NCCN* dissociation to CCN* + N* at the (10-15) surface of ruthenium was studied in harmonic transition-state theory on rev-vdW-DF2 (remark: this method missed its lab check on barriers), where its log10 of the rate constant of the forward reaction in s⁻¹ at 200 °C equals 4.0, its log10 of the rate constant of the forward reaction in s⁻¹ at 300 °C equals 5.7, its log10 of the rate constant of the forward reaction in s⁻¹ at 400 °C equals 6.9 and its log10 of the reverse reaction rate per site in s⁻¹ at unit coverages and 300 °C equals -5.1.
Within harmonic transition-state theory on rev-vdW-DF2, the reaction MoF6* + Al* → MoF5* + AlF* on Mo(110) (remark: this method missed its lab check on barriers; an adsorbed state has a lower form, perhaps behind a barrier; the barrier may be too low, as DFT didn't follow the whole path) is found to have a log10(k$_{f}$/s⁻¹) at 200 °C, per site at unit coverages of 10.2, a log10(k$_{f}$/s⁻¹) at 300 °C, per site at unit coverages of 10.6 and a log10(k$_{f}$/s⁻¹) at 400 °C, per site at unit coverages of 10.9.
the reaction RhO(MeCp)* → RhO* + (MeCp)* on Rh(211) was studied in harmonic transition-state theory on r²SCAN+rVV10//rev-vdW-DF2 (remark: the same calculation in rev-vdW-DF2 missed its lab check on barriers; the slab's lower magnetic state isn't used), where its log10 of the rate constant of the forward reaction in s⁻¹ at 200 °C equals 4.6, its log10 of the rate constant of the forward reaction in s⁻¹ at 300 °C equals 6.0, its log10 of the rate constant of the forward reaction in s⁻¹ at 400 °C equals 6.9 and its log10 of the reverse reaction rate per site in s⁻¹ at unit coverages and 300 °C equals 1.9.